Calculated properties

r2SCAN+SOC run on SnHgAg2Te3S (No. 8) (remark: The undoped crystal's own electrons and holes change the coefficient by 10 μV/K or more up to 10¹⁸ per cm³ at 300 K, up to 10¹⁹ at 600 K and up to 10²⁰ at 900 K, and the second set's often at heavier doping and lower temperature too. Those values, of which some even have their sign reversed, hang on the gap, and on giving electrons and holes the same relaxation time. r2SCAN usually makes a gap too narrow. HSE06 gives these bands a gap of 0.43 eV) finished: thermopower S (undoped, best-conducting direction, 300 K) = -11 μV K⁻¹, thermopower S (undoped, best-conducting direction, 600 K) = -31 μV K⁻¹, thermopower S (undoped, best-conducting direction, 900 K) = -28 μV K⁻¹, intrinsic thermopower along the second most conductive direction at 300 K = -238 μV K⁻¹, intrinsic thermopower along the second most conductive direction at 600 K = -185 μV K⁻¹, intrinsic thermopower along the second most conductive direction at 900 K = -160 μV K⁻¹
r2SCAN+SOC run on SnBa (No. 63) (remark: The undoped crystal's own electrons and holes change the coefficient by 10 μV/K or more up to 10²⁰ per cm³ at 300 K, up to 10²⁰ at 600 K and up to 10²¹ at 900 K, and the second set's often at heavier doping and lower temperature too. Those values, of which some even have their sign reversed, hang on the overlap, and on giving electrons and holes the same relaxation time. r2SCAN can close a real gap. HSE06 gives these bands no gap) finished: intrinsic Saa(300 K) = 4 μV K⁻¹, intrinsic Saa(600 K) = 16 μV K⁻¹, intrinsic Saa(900 K) = 28 μV K⁻¹, Seebeck coefficient along b at zero doping and T = 300 K = -56 μV K⁻¹, Seebeck coefficient along b at zero doping and T = 600 K = -115 μV K⁻¹, Seebeck coefficient along b at zero doping and T = 900 K = -150 μV K⁻¹
HSE06+SOC run on CuYBaSeS2 (No. 63) finished: intrinsic Seebeck coefficient at 900 K = -347 μV K⁻¹
r2SCAN+SOC run on AgAs2 (No. 14) (remark: The undoped crystal's own electrons and holes change the coefficient by 10 μV/K or more up to 10¹⁸ per cm³ at 600 K and up to 10¹⁹ at 900 K, and the second set's often at heavier doping and lower temperature too. Those values, of which some even have their sign reversed, hang on the gap, and on giving electrons and holes the same relaxation time. r2SCAN usually makes a gap too narrow. HSE06 gives these bands a gap of 0.95 eV) finished: thermopower S (undoped, best-conducting direction, 300 K) = -79 μV K⁻¹, thermopower S (undoped, best-conducting direction, 600 K) = -153 μV K⁻¹, thermopower S (undoped, best-conducting direction, 900 K) = -155 μV K⁻¹, intrinsic thermopower along the second most conductive direction at 300 K = -268 μV K⁻¹, intrinsic thermopower along the second most conductive direction at 600 K = -52 μV K⁻¹, intrinsic thermopower along the second most conductive direction at 900 K = -5 μV K⁻¹